formula & symmetry & case & method & result \\
\hline
ErNiAl$_2$ & Cmcm & - & r²SCAN, from the Fermi surface & mean plasma frequency 4.01 eV \\
CaNiPd$_3$O$_8$(0001) surface & R-3m & - & the study of adsorption in HSE06 (starting from r²SCAN's structures) & adsorption energy of H by HSE06 -1.01 eV \\
perovskite sodium zinc fluoride & - & - & DD-r²SCANH with spin-orbit coupling & calculated band gap 10.19 eV \\
Y$_4$ScIn$_3$(AsO$_4$)$_8$ & I-42m & - & B3LYP & formation energy -2.11 eV/atom \\
K$_4$Zn$_3$F$_{10}$ & I4/mmm & - & r²SCAN+rVV10 & density 3.83 g/cm³; energy above competing phases 0 meV/atom; cohesive energy 3.93 eV/atom \\
Lu$_{12}$Sb$_3$PO$_{28}$ & C2/m & - & r²SCANh & volume 12.2 Å³/atom \\
TaV3C & Pnma & (212) surface & PBEsol & work function 4.46 eV \\
Ba4Bi2O & I4/mmm & - & r²SCAN+rVV10 & formation energy -1.73 eV/atom \\